Simulation summary

Measurements on CdSiAs2 (I-42d) find a formation enthalpy of -74.5 kJ/mol. chalcopyrite CdSiAs2 (space group I-42d) was studied in PBE (remark: doubtful: it includes the strain energy of another functional's geometry), where its ΔHf equals -0.12 eV per atom.

Within PBE, the bcc Fe(0 0 1) surface (space group Im-3m) (t_film = 14.2 Å) is found to have an average nearest-neighbour interatomic distance of 2.446 Å, a film thickness t from the outermost nuclear positions of 12.79 Å and a shortest interatomic distance of 2.438 Å.

MgZnRh4O8 (space group F-43m) was studied in r²SCAN (remark: doubtful: it includes the strain energy of another functional's geometry), where its ΔHf equals -1.35 eV per atom.

Sb substituting for Te in K2Te (space group Fm-3m) (1 in 8) was studied in HSE06 (remark: doubtful), where its net μ_spin per cell equals 1 μB.

Within PBEsol, TiAl2N3 (space group Pmmn) is found to have a DOS within ~0.4 eV of EF of 0.167 states/eV per atom.

In the lab, ZrC (Fm-3m) shows a work function of 3.8 eV. the rock-salt ZrC(0 0 1) surface (t_film = 14.1 Å) was studied in optB88-vdW, where its work function Φ equals 4.41 eV.

Within HSE06, ZrTiCl8 (space group P2) (remark: doubtful: it includes the strain energy of another functional's geometry) is found to have an energy relative to the composition-weighted average of ZrCl4 and TiCl4 in their P2/c forms of 1.645 meV/atom.

InScZnO4 (space group R3m) was studied in SevenNet-0 (machine-learned potential), where its ΔHf equals -2.22 eV per atom.